DFT results

According to DFT-HSE06, a nearest-neighbor v_B–H_i pair in BN in F-43m (charge -1, spin 1/2, about Cs symmetry, nucleus: B with 4 N at 1.49 to 1.60 Å, 3.06 Å from the atom with the most spin, mean of 2 alike) (remark: in a test radical the isotropic part was over 25% off the all-electron value) has an isotropic ¹¹B hyperfine coupling a of -3.08 MHz and an axial ¹¹B hyperfine coupling b (A∥ = a + 2b) of 0.63 MHz.